crystal & symmetry & system & functional & remark & result \\
\hline
HgCdSTe & R3m & on the lattice of HgZnSTe & PBE & - & average distance from each atom to its closest neighbor 2.570 Å; average Cd-site bond length (4 nearest neighbors) 2.638 Å \\
Fe₂Co₃PdNi₂ & Pmm2 & +2.4% shear, axes [001] and [010] & PBE & - & electronic DOS in a window of about ±0.2 eV centered on the Fermi energy 0.780 states/eV per atom; spin polarization around the Fermi energy -59.48 %; largest single-site spin moment (m_max) 2.838 Bohr magnetons; strain-induced change in total energy 2.723 meV per atom; shearing stress 3.087 GPa \\
Pb2HgB2O6 & R-3m & - & mBJ & doubtful & directionally averaged hole effective mass (harmonic mean) 0.909 mₑ \\
Mn₅NiO₈ & R3̄m & - & PBE & not the ground state & density ρ 4.950 g/cm3; average distance from each atom to its closest neighbor 1.991 Å; unit-cell edge length a 6.055 Å; c 14.62 Å; average first-shell bond length around the Mn site 2.018 Å \\
GaBNP & P3m1 & pressurized to 0.5 GPa & rev-vdW-DF2 & - & volume per atom 13.2 Å^3/atom \\
Nb₃Mn₈Al & P3m1 & (0001) plane strained biaxially by -3% & PBE & - & electronic DOS in a window of about ±0.4 eV centered on the Fermi energy 1.197 states/eV per atom; average in-plane stress (σ_xx + σ_yy)/2 (tensile > 0) -11.09 GPa \\
K2Ni3MnF12 & R-3m & - & PBE+U & - & ΔH_f -2.57 eV per atom \\
Pd₂Pt₃ & R3̄m & same cell size and shape as Pd₂Ni₃ & PBE & - & electronic DOS in a window of about ±0.2 eV centered on the Fermi energy 1.398 states/eV per atom \\